Calculated properties

A H–N defect pair (H_i–N_i) in GaN (charge +1, spin 1/2, about C1 symmetry, nucleus: Ga with 4 N at 1.95 to 1.97 Å, 2.91 Å from the atom with the most spin) was studied in r²SCAN on HSE06 geometries, where its C_Q(⁶⁹Ga) equals -3.88 MHz and its atomic spin population (Voronoi partitioning) equals 0.001 electrons.